DFT results

[DFT-r2SCAN] Cu5Au6Al in P2/m, No. 10: formation energy = -0.13 eV atom⁻¹
[DFT-r2SCAN] CaPtGaSn in C2/m, No. 12: Ca-site V_zz = -2.57 ×10²¹ V/m², asymmetry parameter η of the Ca EFG tensor = 0.97, modulus of the calcium nuclear quadrupole coupling e²Qq/h = 2.54 MHz, position of the highest-frequency peak in the calcium NQR spectrum = 0.489 MHz, Ga-site V_zz = 5.02 ×10²¹ V/m², asymmetry parameter η of the Ga EFG tensor = 0.44